## amorphous multicomponent oxide with In, Ga and Zn cations in a mole ratio of 10:1:1, O atom (bonded to 3 In; 3.55 Å from the defect) at an O vacancy holding one H (charge -1; as H on metal; the missing O was bonded to 3 In; nearest metals In at 2.1 Å, In at 2.2 Å, In at 2.4 Å, Ga at 2.9 Å and In at 3.5 Å)
r²SCAN results
remark: not checked against measurements; a learned potential made the glass; it may ionize in a larger cell; metals trap two of the electrons, and in HSE06 such forms are almost never as stable as charge +1; includes a lasting rearrangement of the glass; without the cell's charged background, about 0.2 eV higher per unit of positive charge; with the core hole its sign may differ
initial-state O 1s binding-energy shift (relative to its element's mean in the defect-free film): -0.05 eV
initial-state O 1s binding-energy shift (relative to the same atom without the defect): 0.21 eV

## methylated silica glass (SiCOH) with equal numbers of methyl groups and Si atoms (simulation cell Si₂₂C₂₂O₃₃H₆₆), reaction Si-O + NH3 → Si-NH2 + H-O of one molecule with one Si-O bond, single site chosen for a low-energy TS and product: bond length 1.65 Å, Si under attack bound to 3 O and 1 C, departing O bound to 2 Si with a bond angle of 128°
rev-vdW-DF2 on r2SCAN+rVV10 geometries results
remark: the same calculation in r2SCAN+rVV10 missed its lab check on reaction energies; the glass is a bond-switching model
reaction energy (from the free gas and the empty glass, negative if favourable): -0.13 eV

## molybdenite (moly disulfide) in P6₃/mmc, no. 194, Ge_Mo
DD-RSH-CAM results
highest stable charge: 0.00 e
lowest stable charge: -2 e

## gaseous Ir(CO)(N2), name: carbonyl(dinitrogen)iridium
B2GP-PLYP-D3(BJ)//ωB97X-D3(BJ) results
remark: not checked against measurements; includes a large, rough spin-orbit shift
vertical electron affinity: 1.45 eV
adiabatic electron affinity: 1.89 eV
anion vertical detachment energy: 2.29 eV

## bulk solid SiI₄, molecular crystal, space group Pa-3, 8 formula units per primitive cell
PBE0-D4//rev-vdW-DF2 results
remark: the same calculation in rev-vdW-DF2 missed its lab check on differences between like compounds; melting and decomposition are ignored
log10 of the vapor pressure in Pa (25 °C): -2.6
log10 of the vapor pressure in Pa (50 °C): -1.4
log10 of the vapor pressure in Pa (100 °C): 0.6
log10 of the vapor pressure in Pa (150 °C): 2.1
sublimation temperature at a vapor pressure of 1 Torr: 424 K

## a-Al₂O₃ slab with 7.2 surface OH per nm², reaction GaMe3 → GaMe2* + Me* (GaMe3 = trimethylgallium), 1.11 nm² surface unit cell, gas-phase pressure of 10 Pa
transition-state theory on optB88-vdW//r2SCAN+rVV10 results
remark: r2SCAN+rVV10 missed its lab check on sticking probabilities; includes a surface proton's move; one patch of a glass that a learned potential made; other bonds change too; the product can fall back, so it assumes a further step that takes 1 s; the slab has a lower form; with estimated vibrations
log10 of the net rate per site in s⁻¹, ignoring competing reactions (150 °C): -7.2
log10 of the net rate per site in s⁻¹, ignoring competing reactions (250 °C): -8.4
log10 of the net rate per site in s⁻¹, ignoring competing reactions (350 °C): -9.4
log10 of the net rate per site in s⁻¹, ignoring competing reactions (450 °C): -10.1

## PdF2 in Pbca
rev-vdW-DF2 results
remark: open d shells are described poorly without a U
highest phonon frequency, without LO-TO splitting: 375 cm-1
zero-point energy: 0.042 eV/atom
vibrational entropy at 298 K per mole of formula units: 81.2 J/(mol K)

## the gas-phase dissociative electron attachment e⁻ + GaCl3(thf) → GaCl2(thf)⁻ (as loosely held pieces) + Cl, thf: tetrahydrofuran
B2GP-PLYP-D3(BJ)//ωB97X-D3(BJ) results
remark: not checked against measurements
thermochemical threshold energy at 0 K: 2.02 eV

## freestanding (001)-oriented monoclinic HfO₂ (P21/c) thin film with a thickness of 6 cation layers, equilibrium in-plane lattice, per-area values based on the as-cut area, adsorbate-free
PBEsol on r2SCAN+rVV10 geometries results
remark: not checked against measurements
surface energy (mean of both faces): 1.5 J/m²
energy relative to the bulk monoclinic (P21/c) phase: 413.7 meV per cation
magnitude of the difference between its faces' vacuum levels: 0.00 eV

## amorphous multicomponent oxide with In, Ga and Zn cations in a mole ratio of 1:4:1, O atom (bonded to 2 Ga and 2 Zn; 2.40 Å from the defect) at an O vacancy holding one H (charge +1; as H on metal; the missing O was bonded to 3 Ga; nearest metals Ga at 1.8 Å, Ga at 2.0 Å, Ga at 2.2 Å, Ga at 3.1 Å and Zn at 3.1 Å)
r²SCAN results
remark: such values missed their lab check; a learned potential made the glass
quadrupole coupling C_Q of ¹⁷O: 3.91 MHz
field-gradient asymmetry η: 0.58

## gaseous tetrakis(ethylmethylamido)zirconium (Zr(NEtMe)4), N atom (bonded to 2 C and Zr; one of 4 alike), isolated molecule
PBEsol ΔSCF on r2SCAN+rVV10 geometries results
remark: its lab check passed, but lacked some of these elements
core-level N 1s binding energy (from the vacuum level, calibrated to one measured line): 402.83 eV
core-level N 1s binding-energy shift (relative to N bonded to 3 H in gaseous NH3): -2.69 eV

## BaNi2P4 in I4/mmm, r2SCAN structure
r2SCAN+SOC results
product ρλ of resistivity and mean free path (constant mean free path, along a): 18.6 ×10⁻¹⁶ Ω m²
product ρλ of resistivity and mean free path (constant mean free path, along c): 20.3 ×10⁻¹⁶ Ω m²
product ρλ of resistivity and mean free path (constant mean free path, from the conductivity's mean over directions): 19.1 ×10⁻¹⁶ Ω m²

## amorphous indium zinc oxide (In:Zn = 1:1 in atomic ratio) with interstitial hydrogen, site mean
DD-PBE0 results
remark: a learned potential made the glass; not checked against measurements; only 6 of 28 sites gave a value; in r2SCAN it would probably ionise first at some sites; a larger cell would probably lower r2SCAN's barrier at most sites
lowest single-hop barrier (charge -1, from H on metal to a hydroxyl): 0.90 eV

## wurtzite GaN in P63mc, B on Ga's site, charge +1, spin 1/2, about C3v symmetry, nucleus: N with 4 Ga at 1.94 to 1.95 Å, 2.98 Å from the atom with the most spin, mean of 3 alike
HSE results
isotropic ¹⁴N hyperfine coupling a: 4.12 MHz
axial ¹⁴N hyperfine coupling b (A∥ = a + 2b): 2.45 MHz
quadrupole coupling eQVzz/h of ¹⁴N: 0.20 MHz
field-gradient asymmetry η: 0.45
net spin on the atom (in its Voronoi cell): 0.042 electrons
net s spin on the atom (in its PAW sphere): 0.002 electrons

## amorphous multicomponent oxide with In, Ga and Zn cations in a mole ratio of 4:2:3, O atom (bonded to 1 Ga and 2 Zn; 2.65 Å from the defect) at interstitial H (charge +1; as a hydroxyl; nearest metals Zn at 2.4 Å, Zn at 2.5 Å, Ga at 2.6 Å, In at 2.7 Å and In at 2.8 Å)
HSE06 on r2SCAN geometries results
remark: such values missed their lab check; a learned potential made the glass
quadrupole coupling C_Q of ¹⁷O: 4.47 MHz

## the gas-phase dissociative ionization e⁻ + AsH2(iPr) → AsH(iPr) + H⁺ + 2 e⁻
PBE0-D3(BJ)//ωB97X-D3(BJ) results
remark: not checked against measurements
thermochemical threshold energy at 0 K: 16.63 eV

## gaseous BH2N(CH3)2, 10 Pa in 100 Pa of N2
unimolecular rate theory on ωB97M(2)//PBE0-D3(BJ) results
remark: the same calculation in ωB97M-V missed its lab check on main-group rates; faster routes may be missing
log10 of an upper bound on the total one-step unimolecular decomposition rate in s⁻¹ (100 °C): -33.4
log10 of an upper bound on the total one-step unimolecular decomposition rate in s⁻¹ (200 °C): -22.1
log10 of an upper bound on the total one-step unimolecular decomposition rate in s⁻¹ (300 °C): -14.7
log10 of an upper bound on the total one-step unimolecular decomposition rate in s⁻¹ (400 °C): -9.6
temperature at which an upper bound on the total one-step unimolecular decomposition rate reaches 0.01 s⁻¹: 645 °C

## the gas-phase reaction Nb(SiMe3)F4 → NbF4 + SiMe3
a collision-limit estimate on CCSD(T)//PBE0-D3(BJ) results
remark: not checked against measurements
log10 of an upper bound on the high-pressure rate constant in s⁻¹ (200 °C): -3.5
log10 of an upper bound on the high-pressure rate constant in s⁻¹ (300 °C): 0.4
log10 of an upper bound on the high-pressure rate constant in s⁻¹ (400 °C): 3.1

## [TiO(NO₃)(OH)(H₂O)₃] dissolved in water, distorted octahedral, singlet, ligand bound by 1 O; ligand, in any protonation state: nitrate
B3LYP-D4/C-PCM with no outer waters results
O-H bond length of the most positive H: 0.972 Å
zero-point energy: 277.7 kJ/mol
coordination number of Ti: 6

## decomposition of surface-bound MoO₂F₂ to surface-bound MoO₂F and F on Mo(110) with 23.2 coadsorbed B atoms per nm², slab cell with a surface area of 1.12 nm²
harmonic transition-state theory on RPBE//rev-vdW-DF2 results
remark: may be too fast, as any rise to the separated fragments isn't counted; the reactant is unbound in this method, so this means little
log10 of the forward rate constant in s⁻¹ (200 °C): 7.3
log10 of the forward rate constant in s⁻¹ (300 °C): 8.1
log10 of the forward rate constant in s⁻¹ (400 °C): 8.7

## zinc-blende SiGe in F4̄3m, no. 216, Cᵢ, an ordered alloy, charge -1, spin 1/2, about Cs symmetry, nucleus: Si with 4 Ge at 2.38 to 2.40 Å, 5.74 Å from the atom with the most spin, mean of 4 alike
DD-PBE0 on HSE06 geometries results
net spin on the atom (in its Voronoi cell): 0.015 electrons

## HfO₂:Y,Nb (12.5 and 12.5 cat%, respectively) in the monoclinic P21/c phase, fully relaxed, single Hf₂₄Y₄Nb₄O₆₄ SQS
DFT-LDA results
mean static permittivity (at fixed strain): 19.1
lowest principal static permittivity (at fixed strain): 15.3
middle principal static permittivity (at fixed strain): 19.9
highest principal static permittivity (at fixed strain): 22.1

## formation of the RhBr₂⁺/Br⁻ ion pair in electron collisions with free RhBr₃ molecules
ωB97M-V//ωB97X-D3(BJ) results
remark: not checked against measurements; a ground state's spin is unsure
thermochemical threshold energy at 0 K: 8.02 eV

## amorphous InGaZnO₄ with a low mass density of 5.53 g cm⁻³, H atom (of a hydroxyl; nearest O at 0.974 and 1.94 Å; its O has In at 2.10 Å (which has 6 O), In at 2.23 Å (4 O)) at interstitial H (charge -1; as a hydroxyl; nearest metals In at 2.6 Å, In at 2.7 Å, In at 2.9 Å, Ga at 3.1 Å and In at 3.3 Å)
LAK on r2SCAN geometries results
remark: such values missed their lab check, which had only other elements; a learned potential made the glass; metals trap two of the electrons, and in HSE06 such forms are almost never as stable as charge +1
quadrupole coupling C_Q of ²H: 0.268 MHz
field-gradient asymmetry η: 0.04